Computed values

[DD-r2SCAN] sapphire (alumina), Zr(Al)-Ge(Al) complex, in its lowest form at each charge (remark: not checked against measurements): transition level above valence band (0/-1) = 8.02 eV, pressure coefficient of the transition level's height above the valence band (0/-1) = 23 meV/GPa, pressure coefficient of the transition level's depth below the conduction band (0/-1) = 27 meV/GPa
[DFT-PBEsol] two layers of pseudomorphic Zn on Cu(100) (remark: the added element's arrangement is assumed): work function = 4.51 eV
[HSE06 ΔSCF on r2SCAN+rVV10 geometries] β-Si₃N₄ (0001) surface without adsorbates, C atom (bonded to 3 H and N; C-N 1.49 Å) of intact adsorbed Zr(NEtMe)4, coverage 0.67 per nm² (remark: its lab check passed, but had no case like this; the surface is metastable, as it has a lower form; partly dissociated, with a bond stretched by over 18%): core-level C 1s binding energy (from the vacuum level of the adsorbate-free surface, calibrated to one measured line) = 290.47 eV
[rev-vdW-DF2] clean (110) facet of RuAl, ordered monolayer of the thiol C8H18S (R-SH → RS* + ½ H2, R = octyl), 5.32 molecules per nm², 2 per cell (remark: this kind of calculation missed its lab check; r2SCAN+rVV10's magnetism here may be an artefact; such tilts were far too large): mean tilt of the tails from the surface normal = 19 degrees
[r2SCAN+rVV10//rev-vdW-DF2] elementary step ZrI₄(ads) + AlI₃(ads) → AlI₄(ads) + ZrI₃(ads) on Al-terminated D0_23 ZrAl₃(110) (remark: this method puts whole depositions too far uphill): reaction energy (each species adsorbed separately) = 1.44 eV
[RPBE//rev-vdW-DF2] Ir(CH₂CHCHCH₂)/Ir(100) adsorption system (remark: the same calculation in rev-vdW-DF2 missed its lab check): formation energy (against Ir(s), CH4(g) and H2(g)) = 3.94 eV
[HISS] interstitial-type H defect near the boundary of non-crystalline ZrO₂ on non-crystalline Al₂O₃, 5.8 Å into the amorphous ZrO2 from interface 2, bonded to 1 O at charge +1, bonded to 2 Zr at charge -1, Fermi level at the VBM of amorphous ZrO2, against H2 molecules (remark: one site in one model; its depth differs with its charge; not checked against measurements): formation energy (charge +1) = -4.31 eV
[rev-vdW-DF2] 1,3-cyclohexadiene molecule adsorbed on the (111) surface of platinum, chd: 1,3-cyclohexadiene: zero-point energy change on adsorption = 0.02 eV, net Bader charge on the adsorbate = 0.19 e, work function change on adsorption (one adsorbate per 1.29 nm²) = -1.08 eV, highest harmonic wavenumber of the adsorbate = 3042 cm-1
[B3LYP-D4/C-PCM] splitting of Si(CH₃)₂(NH₂)-NHSiH₃ (model cluster for SiCN) at its Si–N bond by the OH⁻ anion together with the N(CH₃)₄⁺ cation in aqueous medium, 3 further explicit waters, etchant at 1 mol/L, its parts already together, associative path (remark: this method missed its lab check; ωB97M-V's Si-N barriers are far below those from measured etch rates): Gibbs energy rise at 25 °C (between the two points that set ωB97M-V's barrier) = 97.3 kJ/mol
[PBEsol on r2SCAN geometries] titanium (P6₃/mmc), Cd solute (remark: the same calculation in r2SCAN missed its lab check on differences between solutes; this route is in doubt): equilibrium activation energy of diffusion by vacancies, from its most stable site = 2.65 eV
[HSE06 on r2SCAN geometries] amorphous mixed oxide of indium, gallium and zinc in the atomic proportions 4:2:3, O atom (bonded to 2 In and 1 Ga; 3.18 Å from the defect) at an O vacancy with one H 3.5 Å away (charge -1; as H on metal; the missing O was bonded to 3 In and 1 Zn; the metals nearest to the vacant site are In at 1.9 Å, In at 2.2 Å, In at 2.2 Å, In at 2.4 Å and Zn at 2.9 Å) (remark: such values missed their lab check; a learned potential made the glass; it may ionize in a larger cell; metals trap two of the electrons, and in HSE06 such forms are almost never as stable as charge +1): quadrupole coupling C_Q of ¹⁷O = 4.30 MHz
[RPBE on PBEsol geometries] aluminum (Fm3̄m), Os solute substituting for Al at the 60° dislocation with Burgers vector 1/2⟨110⟩, Burgers vector 1/2⟨110⟩, line along ⟨110⟩, glide plane (111), one defect per 8.5 Å of line (remark: the same calculation in r2SCAN missed its lab check): binding energy to the dislocation (positive if they attract) = 0.27 eV
[LAK on r2SCAN geometries] amorphous mixed oxide of indium, gallium and zinc in the atomic proportions 3:1:1, In atom (bonded to 5 O; 2.57 Å from the defect) at interstitial H (charge -1; as a hydroxyl; nearest metals Ga at 2.5 Å, In at 2.6 Å, In at 2.7 Å, Zn at 2.8 Å and In at 2.8 Å) (remark: such values missed their lab check, which had only other elements; a learned potential made the glass; it may ionize in a larger cell; metals trap two of the electrons, and in HSE06 such forms are almost never as stable as charge +1): quadrupole coupling C_Q of ¹¹⁵In = 265 MHz
[PBEsol on rescaled r2SCAN geometries] zirconium disilicide (Cmcm), Sᵢ, S takes a site of Si and pushes that atom out, under 1 bar each of H2S and H2, if no compound forms (remark: not checked against measurements): log10 of the solubility in S atoms per host atom (100 °C) = -45.9, log10 of the solubility in S atoms per host atom (400 °C) = -26.4, log10 of the solubility in S atoms per host atom (800 °C) = -17.2
[DFT-HSE06] ordered Mg₀.₂₅Zn₀.₇₅Se (P4̄3m), B(Mg), an ordered alloy: distance from the B atom to its nearest neighbour, Se (charge +1) = 2.12 Å, displacement of the B atom from the lattice site (charge +1) = 0.04 Å
[RPBE//rev-vdW-DF2] surface dissociation step CH₃CH* + * → CH₃C* + H* on Si/Ti-terminated Ti₅Si₃(0001) (remark: not checked against measurements; the program warned about an electronic state): reaction energy (each species adsorbed separately) = -1.00 eV